Formula, System, Theory, Remark, C_Q(¹⁷O) [MHz]
amorphous In-Ga-Zn-O (In:Ga:Zn = 4:1:1), "O atom (bonded to 4 In at 2.08 to 2.31 Å), quenched structure 2, no defects", r²SCAN with semicore states, such values missed their lab check; a learned potential made the glass, -1.76